Computed values

We ran r2SCAN+rVV10 on amorphous boron-carbon-hydrogen (5 at.% B, 87 at.% C and 8 at.% H, density 2.410 g/cm³) (remark: a learned potential made the glass) and found that its elastic modulus is 345 GPa, its average coordination number is 3.27, its mean bond length ⟨d⟩ is 1.482 Å, its per-atom formation energy is 0.501 eV per atom and its hydrostatic pressure is 0.65 GPa.
When amorphous C-Si-N (10 at.% Si and 5 at.% N, balance C, density 3.136 g/cm³) is calculated with r2SCAN+rVV10 (remark: a learned potential made the glass), the elastic modulus is 560 GPa, the average coordination number is 3.74, the mean bond length ⟨d⟩ is 1.595 Å, the per-atom formation energy is 0.505 eV per atom and the hydrostatic pressure is 9.7 GPa.
When amorphous B-C (50 at.% C, balance B, density 2.507 g/cm³) is calculated with r2SCAN+rVV10 (remark: a learned potential made the glass), the elastic modulus is 334 GPa, the average coordination number is 4.04, the mean bond length ⟨d⟩ is 1.620 Å, the per-atom formation energy is 0.368 eV per atom and the hydrostatic pressure is 3.1 GPa.
When amorphous Si62N18C14O6 at 2.230 g/cm³ is calculated with r2SCAN+rVV10 (remark: a learned potential made the glass), the elastic modulus is 124 GPa, the mean bond length ⟨d⟩ is 2.018 Å, the per-atom formation energy is -0.312 eV per atom and the hydrostatic pressure is -5.4 GPa.
When amorphous silicon-carbon-nitrogen-hydrogen (10 at.% Si, 63 at.% C, 7 at.% N and 20 at.% H, density 2.733 g/cm³) is calculated with r2SCAN+rVV10 (remark: a learned potential made the glass), the elastic modulus is 337 GPa, the average coordination number is 3.57, the mean bond length ⟨d⟩ is 1.589 Å, the per-atom formation energy is 0.242 eV per atom and the hydrostatic pressure is 14 GPa.
When amorphous B41N33Si26 at 2.027 g/cm³ is calculated with r2SCAN+rVV10 (remark: a learned potential made the glass), the elastic modulus is 121 GPa, the mean bond length ⟨d⟩ is 1.771 Å, the per-atom formation energy is -0.465 eV per atom and the hydrostatic pressure is -1.8 GPa.
We ran r2SCAN+rVV10 on amorphous H45C20B19N16 at 1.889 g/cm³ (remark: a learned potential made the glass) and found that its elastic modulus is 117 GPa, its average coordination number is 3.46, its mean bond length ⟨d⟩ is 1.492 Å, its per-atom formation energy is -0.282 eV per atom and its hydrostatic pressure is 10 GPa.
We ran r2SCAN+rVV10 on amorphous C44Si29N19H8 at 2.088 g/cm³ (remark: a learned potential made the glass) and found that its elastic modulus is 134 GPa, its average coordination number is 3.28, its mean bond length ⟨d⟩ is 1.727 Å, its per-atom formation energy is 0.0665 eV per atom and its hydrostatic pressure is -3.3 GPa.
We ran r2SCAN+rVV10 on amorphous H0.5C0.4O0.05Si0.05 (density 1.916 g/cm³) (remark: a learned potential made the glass) and found that its elastic modulus is 90.4 GPa, its mean bond length ⟨d⟩ is 1.588 Å, its per-atom formation energy is -0.182 eV per atom and its hydrostatic pressure is 8.2 GPa.
When amorphous C66H34 at 1.743 g/cm³ is calculated with r2SCAN+rVV10 (remark: a learned potential made the glass), the elastic modulus is 107 GPa, the average coordination number is 3.20, the mean bond length ⟨d⟩ is 1.436 Å, the per-atom formation energy is 0.191 eV per atom and the hydrostatic pressure is 2.2 GPa.
When amorphous C55Si19N16B10 at 3.083 g/cm³ is calculated with r2SCAN+rVV10 (remark: a learned potential made the glass), the elastic modulus is 380 GPa, the average coordination number is 3.67, the mean bond length ⟨d⟩ is 1.650 Å, the per-atom formation energy is 0.0950 eV per atom and the hydrostatic pressure is 12 GPa.
We ran r2SCAN+rVV10 on amorphous carbon-hydrogen (95 at.% C and 5 at.% H, density 2.949 g/cm³) (remark: a learned potential made the glass) and found that its elastic modulus is 608 GPa, its average coordination number is 3.53, its mean bond length ⟨d⟩ is 1.503 Å, its per-atom formation energy is 0.573 eV per atom and its hydrostatic pressure is 12 GPa.
When amorphous BC3H (density 2.406 g/cm³) is calculated with r2SCAN+rVV10 (remark: a learned potential made the glass), the elastic modulus is 306 GPa, the average coordination number is 3.68, the mean bond length ⟨d⟩ is 1.549 Å, the per-atom formation energy is 0.366 eV per atom and the hydrostatic pressure is 11 GPa.
We ran r2SCAN+rVV10 on amorphous C-B-Si (28 at.% B and 5 at.% Si, balance C, density 2.778 g/cm³) (remark: a learned potential made the glass) and found that its elastic modulus is 405 GPa, its average coordination number is 3.77, its mean bond length ⟨d⟩ is 1.604 Å, its per-atom formation energy is 0.472 eV per atom and its hydrostatic pressure is 8.1 GPa.
When amorphous B-C-Si (35 at.% C and 5 at.% Si, balance B, density 2.369 g/cm³) is calculated with r2SCAN+rVV10 (remark: a learned potential made the glass), the elastic modulus is 289 GPa, the mean bond length ⟨d⟩ is 1.699 Å, the per-atom formation energy is 0.264 eV per atom and the hydrostatic pressure is -3.9 GPa.
When amorphous N50Si40H10 at 2.869 g/cm³ is calculated with r2SCAN+rVV10 (remark: a learned potential made the glass), the elastic modulus is 241 GPa, the mean bond length ⟨d⟩ is 1.771 Å, the per-atom formation energy is -0.949 eV per atom and the hydrostatic pressure is -3.1 GPa.
When amorphous boron-nitrogen-hydrogen (46 at.% B, 46 at.% N and 8 at.% H, density 2.975 g/cm³) is calculated with r2SCAN+rVV10 (remark: a learned potential made the glass), the elastic modulus is 469 GPa, the average coordination number is 3.61, the mean bond length ⟨d⟩ is 1.533 Å, the per-atom formation energy is -0.847 eV per atom and the hydrostatic pressure is 12 GPa.
When amorphous C60N20Si20 at 3.125 g/cm³ is calculated with r2SCAN+rVV10 (remark: a learned potential made the glass), the elastic modulus is 383 GPa, the average coordination number is 3.54, the mean bond length ⟨d⟩ is 1.621 Å, the per-atom formation energy is 0.0745 eV per atom and the hydrostatic pressure is 12 GPa.
When amorphous silicon-carbon-nitrogen-hydrogen (23 at.% Si, 22 at.% C, 15 at.% N and 40 at.% H, density 2.489 g/cm³) is calculated with r2SCAN+rVV10 (remark: a learned potential made the glass), the elastic modulus is 173 GPa, the average coordination number is 3.75, the mean bond length ⟨d⟩ is 1.778 Å, the per-atom formation energy is -0.243 eV per atom and the hydrostatic pressure is 11 GPa.
When amorphous H0.5C0.27Si0.17O0.06 (density 2.084 g/cm³) is calculated with r2SCAN+rVV10 (remark: a learned potential made the glass), the elastic modulus is 106 GPa, the mean bond length ⟨d⟩ is 1.790 Å, the per-atom formation energy is -0.322 eV per atom and the hydrostatic pressure is 8.7 GPa.